First-principles data

Formula	Symmetry	System	measured	Theory	Remark	Result
SrRu2Ge2	I4/mmm, #139	(101) slab, 7.9 Å film	-	WC	doubtful: it includes the strain energy of another functional's geometry	E_surf 1.8 J/m2
ScGa2CrO6	R3	-	-	HSE06	-	magnetization M 0.3 μB per atom
RuIrCu	P4/nmm, #129	(110) slab, 7.6 Å film	-	r²SCAN+D3(BJ)-ATM	-	work function 5.0 eV
chalcopyrite CuGaSe2	-	(110) slab, 5.9 Å film	CuGaSe2 (I-42d): electron affinity 4 eV	HSEsol	-	CBM depth below vacuum 4.7 eV
Ta5Ru	P4/mmm, #123	(110) slab, 11.3 Å film	-	MS-PBEl	-	calculated E_gap 0.0 eV
ordered GeS0.5Se0.25Te0.25	R3m, #160	neutral Ge on the S site (site 1 of 2), 32-atom cell	-	HSE06	-	calculated maximum bandgap in the neighbourhood of the Fermi energy 0.305 eV; calculated HOMO-LUMO gap 0.000 eV
Au3Ag6In2	-	film, in (001) orientation,, about 10 Å thick (on the ordered crystal's own axes), with Bi for the outermost Ag	-	LDA (VWN)	-	calculated E_gap 0.0 eV
Au3Ag9Sn4	P3m1, #156	Pd-for-Ag substitution (site 4 of 9), 11.1% Pd	-	WC	-	D(E) averaged from about 0.4 eV below to about 0.4 eV above EF 0.357 states/eV per atom
LaInOSe2	Aem2, #39	(110) slab, 5.3 Å film	-	HSE06	-	average nearest-neighbour interatomic distance 2.391 Å; vertical distance between the film's topmost and bottommost nuclei 6.602 Å; shortest interatomic contact 2.155 Å
SrZn2Al5	Immm, #71	Tl-for-Al substitution (7-fold site), 1 in 20	-	optB88-vdW	-	D(E) averaged from about 0.4 eV below to about 0.4 eV above EF 0.292 states/eV per atom
Pb2Sn2S3Se	P4mm	(110) surface, 11.7 Å film	-	HSE06	-	CBM depth below vacuum 2.9 eV
ordered Ga0.5Al0.5As0.25Sb0.75	Pmm2, #25	neutral As on the Ga site (next to 2 As and 2 Sb), 32-atom cell, from the pure elements	-	HSE06	doubtful: it includes the strain energy of another functional's geometry	energy of formation 1.7 eV